DFT results

[DFT (LDA)] MoP (space group P3m1): lattice constant a = 3.191 Å, lattice constant c = 3.157 Å
[DFT (PBE)] Sb3AsTa4O16 (space group P2) (remark: doubtful): electron effective mass = 1.70 m_e
[DFT (PBE)] half-Heusler LuPtBi (110) (space group F-43m), slab thickness = 9.4 Å: ionization potential = 3.73 eV
[TPSS] SnSb2Te4 (space group R-3m), two-dimensional crystal, thickness of 2 layers: hole mass (harmonic mean over directions) = 0.940 m_e
[SevenNet-l3i5+D3(BJ) (machine-learned potential)] HfZrGeSiO8 (space group I-4): shear modulus (Hill average) = 88.88 GPa, Young's modulus (Hill average) = 236.3 GPa, elastic constant C11 = 378.1 GPa, elastic constant C12 = 185.0 GPa, elastic constant C13 = 156.7 GPa, elastic constant C33 = 331.9 GPa
[WC] PbSeO3 (space group P2_1/m): calculated band gap = 2.75 eV [lab value: band gap = 3.17 eV]
[PET-OMat-S+D3(BJ) (machine-learned potential)] tetragonal AgInSe2, cadmium-on-indium substitution, 1/8 substitution: substitution energy = 0.56 eV
[DFT (r2SCAN)] BaSrMoO4 (space group I4mm): density of states within about 0.4 eV of the Fermi level = 0.365 states/eV per atom
[DFT (PBEsol)] ordered ZnSe0.5Te0.5 (space group P3m1), neutral native tellurium interstitial, 36 atoms per supercell, pure elements as reference (remark: doubtful: it includes the strain energy of another functional's geometry): formation energy = 1.73 eV
[DFT (PBE)] ordered InP0.5As0.5 (space group I-42d): calculated smallest direct gap = 0.197 eV
[DFT (PBEsol)] YScGaN3 (space group P3m1), cadmium-on-gallium substitution, 1/4 substitution (remark: doubtful): net spin moment of the cell = 0.328 μB, largest spin moment on one atom = 0.033 μB
[DFT (r2SCAN)] Ti3Cr2N5 (space group C2/m) (remark: doubtful: it includes the strain energy of another functional's geometry): formation energy = -1.47 eV/atom
[PBE+D3(BJ)] 2H-SnS2, two-dimensional crystal, 1L: hole mass (harmonic mean over directions) = 0.475 m_e
[DFT (LDA)] TaNbN (space group P3m1), neutral niobium monovacancy, 27-atom simulation cell: density of states within about 0.4 eV of the Fermi level = 0.405 states/eV per atom
[DFT (PBEsol)] CoNiSi4 (110) (space group I4_1/amd), slab thickness = 5.7 Å: density of states within about 0.2 eV of the Fermi level = 0.575 states/eV per atom
[WC] WCoSi4 (space group P4/mmm): density of states within about 0.4 eV of the Fermi level = 0.294 states/eV per atom
[PBE+D3(BJ)] Be2CdZnTe4 (space group Cm): hole mass (harmonic mean over directions) = 0.286 m_e
[DFT (PBE)] AgCuBr2 (11-20) (space group P3m1), slab thickness = 4.2 Å: mean distance to the nearest neighbour = 2.433 Å, distance between the film's outermost nuclei = 2.751 Å, shortest distance between two atoms = 2.366 Å
[optB88-vdW] PbSe, two-dimensional crystal: hole mass (harmonic mean over directions) = 0.147 m_e
[PW91+SOC] SnSi2 (space group I4/mmm): density of states within about 0.2 eV of the Fermi level = 0.460 states/eV per atom, mean Fermi velocity = 12.29 10⁵ m/s
[DFT (PBEsol)] Cd6Te5S (space group P31m) (remark: doubtful): mean electronic relative permittivity = 8.829, long-wavelength refractive index (mean over directions) = 2.971
[DFT (PBE)] B6N3As2P (space group P31m): transverse speed of sound in a polycrystal = 5.653 km/s, elastic Debye temperature = 878.0 K
[DFT (PBE)] Sr4As2O (space group I4/mmm): calculated widest gap near the Fermi level = 1.124 eV, calculated gap between filled and empty levels = 1.124 eV
[SevenNet-l3i5 (machine-learned potential)] ordered Mg0.6Zn0.4O (space group C2/m), neutral oxygen monovacancy (next to 2 Mg and 4 Zn), 30 atoms per supercell, pure elements as reference: formation energy = 4.75 eV
[r2SCAN+rVV10] Al2Cu (space group C2/m): density of states within about 0.2 eV of the Fermi level = 0.274 states/eV per atom
[DFT (PBEsol)] Ba2CaPbNb4O12 (space group I4/mmm): formation energy = -2.70 eV/atom
[DFT (r2SCAN)] RuCoAl4 (space group R-3m), neutral aluminum monovacancy (10-fold site), 24 atoms per supercell, pure elements as reference (remark: doubtful: it includes the strain energy of another functional's geometry): formation energy = 2.43 eV
[DFT (r2SCAN)] L10 NiPd (space group P4/mmm) (remark: doubtful: the cell and its end members may not have kept one structure): energy of mixing from Ni and Pd in the Fm-3m structure = 26.90 meV/atom
[DFT (LDA)] orthorhombic tridymite (SiO2) (space group C222_1), (110) surface, slab thickness = 4.4 Å: ionization potential = 8.66 eV [lab value: SiO2 (amorphous): ionisation energy = 9.4 eV]
[DFT (LDA)] AlB2-type TiB2 (11-20) (space group P6/mmm), slab thickness = 7.5 Å: work function = 4.71 eV [lab value: TiB2 (P6/mmm): work function = 4.1 eV (298 K)]
[DFT (PBEsol)] YCuAsP (space group P4/nmm), (100) surface, 5.7 Å film: density of states within about 0.2 eV of the Fermi level = 0.586 states/eV per atom
[DFT (PBEsol)] La3ThZn2 (space group Fmm2): formation energy = -0.13 eV/atom